Calculated properties

| Formula | Space group | Case | Method | Remark | Result |
|---|---|---|---|---|---|
| (0001) surface of β-Si₃N₄ with NH₂ and NH coverages of 6.0 and 6.0 nm⁻² | - | O atom (in a molecule with no bond to the surface; bonded to C; accepting an H bond from N) of intact adsorbed acetic acid, areal coverage of 0.67 per square nanometer | r2SCAN on r2SCAN+rVV10 geometries | - | Q_Bader of O (ground state) -1.23 e; final-state Bader charge of O, including the core-hole charge -0.69 e; Bader electrons gained by the adsorbate upon core-hole creation (overestimates the charge transfer) 0.10 |
| amorphous SiO₂ with 4.1 OH groups/nm² | - | surface O atom (bonded to H and Si, and to Mg of the adsorbate; level with the adsorbate-free surface's top heavy atom; one of 2 alike) beside intact adsorbed MgCp2, areal coverage of 0.69 per square nanometer | r2SCAN on r2SCAN+rVV10 geometries | one small patch, and a learned potential made the glass; the surface is metastable, as it has a lower form; partly dissociated, with a bond stretched by over 18% | Q_Bader of O (ground state) -1.53 e; final-state Bader charge of O, including the core-hole charge -0.91 e |
| c-indium sesquioxide | - | vacancy–zirconium complex (VIn–ZrIn), charge -2, on the In site with 6 O at 2.18 Å and the In site with 6 O at 2.13 to 2.23 Å, atom: O with 1 Zr at 2.06 Å and 2 In at 2.07 to 2.11 Å, 2.1 Å from the defect | r2SCAN meta-GGA | - | QTAIM atomic charge of O in the ground state -1.28 e; change in O Bader charge relative to the perfect crystal 0.01 e |
| Mo(110)/a-Al₂O₃/Mo(110) stack with 6.2 extra O atoms per nm² | - | O atom (bonded to 3 Al at 1.76 to 1.87 Å; 2.7 Å from the defect's centre; 3.7 Å into the amorphous Al2O3 from the electrode's outer plane) at an O vacancy (1.2 Å outside the electrode's outer plane) in a stack | r2SCAN meta-GGA | one small model of the interface; the stack has a lower, rebuilt form | topological (Bader) charge of O in the ground state -1.73 e; core-hole-induced increase in on-site electron occupation for bands within about 1 eV of EF 0.00 |
| bare Cu(111) surface | - | O atom (bonded to H and C) of intact adsorbed HCOOH, areal coverage of 1.14 per square nanometer | r2SCAN on r2SCAN+rVV10 geometries | - | Q_Bader of O (ground state) -1.22 e; final-state Bader charge of O, including the core-hole charge -0.80 e; Bader electrons gained by the adsorbate upon core-hole creation (overestimates the charge transfer) 0.66 |
| HfO₂(1̄11) (monoclinic, hydroxylated, 2.3 terminal OH nm⁻² + 2.3 bridging OH nm⁻²) | - | surface O atom (bonded to 3 Hf, and to Ru of the adsorbate; 1.4 Å below the adsorbate-free surface's top heavy atom; one of 2 alike) beside the adsorbed product of the step O-H* + RuCp2 → O-Ru(C5H5)* + CpH, areal coverage of 0.76 per square nanometer | r2SCAN on r2SCAN+rVV10 geometries | the product may have lower forms | Q_Bader of O (ground state) -1.31 e; final-state Bader charge of O, including the core-hole charge -0.82 e; range of initial-state O 1s core-level shifts among like atoms (max − min) 0.20 eV |
| bare RuAl(110) | - | O atom (bonded to C; one of 3 alike) of intact adsorbed dicobalt hexacarbonyl tert-butylacetylene, coverage 1.00 per nm² | r2SCAN on r2SCAN+rVV10 geometries | at best metastable, as a reacted form is lower | Q_Bader of O (ground state) -1.17 e; final-state Bader charge of O, including the core-hole charge -0.73 e; Bader electrons gained by the adsorbate upon core-hole creation (overestimates the charge transfer) 0.75; range of initial-state O 1s core-level shifts among like atoms (max − min) 0.17 eV |
| alpha-Al2O3 | R-3c | P on Al's site, charge 0 | r2SCAN meta-GGA | - | average Bader charge of 3 O atoms 1.7 Å from the defect center -1.61 e; average Bader charge of 3 O atoms 2.4 Å from the defect center -1.61 e; Bader effective charge of an individual Al atom at a distance of 2.8 Å from the defect center 2.52 e; average Bader charge of 3 Al atoms 2.9 Å from the defect center 2.51 e; average Bader charge of 3 O atoms 3.1 Å from the defect center -1.67 e; average Bader charge of 2 Al atoms 3.2 Å from the defect center 2.51 e |